DFT results

RuCoNi2Si8 (space group Cm), +3% uniaxial strain along [100], other dimensions held by GGA-PBE => average DOS within approximately ±0.4 eV of the Fermi level 0.288 states/eV per atom
Si₅C₄Sn (space group R3m, No. 160), P = 20 GPa by GGA-PBEsol => volume per atom 11.1 Å³ per atom
defect chalcopyrite zinc aluminum selenide, uniaxial [001] strain of -3%, laterally clamped by DFT-LDA (remark: doubtful) => harmonic mean of the directional hole effective masses 0.392 m₀
LiAg3 (space group P63/mmc) by r²SCAN => enthalpy of formation -0.12 eV atom⁻¹
Ti₂IrCo₂Al (space group Amm2, No. 38), (100) biaxial strain, ε = +0.75% by vdW-DF-cx => average DOS within approximately ±0.2 eV of the Fermi level 0.765 states/eV per atom, strain energy 0.990 meV/atom, mean in-plane stress (negative in compression) 1.669 GPa
CoCrGe₂ (space group P2₁, No. 4), -3% [001] uniaxial strain by GGA-PBE => volume per atom 12.9 Å³ per atom
Sc₄InN₅ (space group Immm, No. 71) by GGA-PBEsol => harmonic mean of the directional hole effective masses 0.459 m₀
pyrite-type magnesium ditelluride, (111) biaxial strain, ε = +3% by DFT-LDA (remark: doubtful) => harmonic mean of the directional hole effective masses 0.451 m₀
paramelaconite (Cu₄O₃), (001) biaxial strain, ε = +3.6% by DFT-LDA => out-of-plane strain normal to (001) -3.875 %
β-NaFeO2-type magnesium silicon nitride by DFT-LDA => volume per atom 10.4 Å³ per atom
LaAlO3 (space group P21/m) by mBJ => calculated lowest direct bandgap 5.160 eV; vs experiment: LaAlO3 (perovskite, R-3c): band gap 5.6 eV
ZrMoN2 (space group R-3m) by PET-OMAD-S (machine-learned potential) (remark: without LO-TO splitting) => highest Γ-point phonon frequency 558 cm⁻¹
Ba₂TiSnO₆ (space group Amm2, No. 38), +2% [001] uniaxial strain by r²SCAN => CBM effective mass 0.46 m₀
hafnium nitride bromide, two-dimensional (2D) nanosheet by DFT-LDA => calculated lowest direct bandgap 2.274 eV
PtNi₅ (space group Cmmm, No. 65), +2% [001] uniaxial strain by MACE-MPA-0 (machine-learned potential) => strain energy 2.385 meV/atom, σ (uniaxial, tension positive) 3.330 GPa
Ge3In2O6 (space group I4/mmm) by GGA-PBEsol => volume per atom 14.2 Å³ per atom